Computed values

Ni at the Σ11 (113)[1-10] symmetric tilt grain boundary in fcc Cu, substituting for Cu, 1.18 solute atoms per nm²; PBEsol + Landauer transport (remark: the same calculation in r2SCAN missed its lab check on pure metals' clean boundaries; the solute hardly binds there; the solute's site lies off the boundary plane; may not be converged); specific resistance added to the clean boundary's 0.016 fΩ m²; specific resistance 0.0811 fΩ m²; mean electron reflection probability 8.44 %; Landauer conductance per area 1.040 ×10¹⁵ S/m²